PBEsol predicts that Cl2CsIn [C2/c, no. 15] (remark: without LO-TO splitting) has a highest phonon wavenumber at q = 0 (without LO–TO splitting) of 150 cm^-1.
HSE06 gives GeLaNi4 [Cmmm, no. 65] a calculated energy gap of 0.00 eV.
r²SCAN predicts that CsAuS3 [C2/c] (remark: without LO-TO splitting) has a highest phonon wavenumber at q = 0 (without LO–TO splitting) of 438 cm^-1.
PBEsol gives Cd3ZnTe4 [P-4m2] an elastic modulus C33 of 57.58 GPa, an elastic modulus C44 of 22.05 GPa, a VRH Poisson's ratio of 0.336, a longitudinal sound speed in the polycrystalline material of 3.345 km s⁻¹, a transverse acoustic velocity vT in polycrystalline form of 1.663 km s⁻¹ and an elastic-constant Debye temperature TD of 173.9 K.
HSE06 predicts that Sr2CuInO3Te [P4/nmm] has a calculated Eg^dir of 1.080 eV.
TPSS predicts that ordered Ge0.5Sn0.5PbC [P3m1, no. 156] has a DOS near EF (about ±0.2 eV) of 0.421 states/eV per atom.
PBEsol gives Ge2HfIr [P4/nmm, no. 129] a formation energy from the elements of -0.58 eV/atom.
WC gives GaAl2P3 [Immm] (on the lattice of GaAl2As3) a DOS near EF (about ±0.2 eV) of 0.517 states/eV per atom.